Calculated properties

compound; symmetry; system; method; result
In3GaAs4; R3m; +3.6% uniaxial strain along [0001]; rev-vdW-DF2; average volume per atom 28.8 Å3/atom
Cd2 Se1 Te1; P3m1; +3% biaxial strain in the (0001) plane; PBE; softest optical mode frequency at q = 0 (negative if unstable) 31.74 cm^-1
MgHgBi; F-43m; -; PBEsol; average volume per atom 27.8 Å3/atom
C2 Nb1 Si1; R3m; +1.5% uniaxial strain along [1-100], other dimensions held; PBEsol; "⟨d_NN⟩ 1.963 angstrom; distance from niobium to the closest atom in its first coordination shell 2.045 angstrom; maximum distance from Nb to its first-shell neighbors 2.161 angstrom"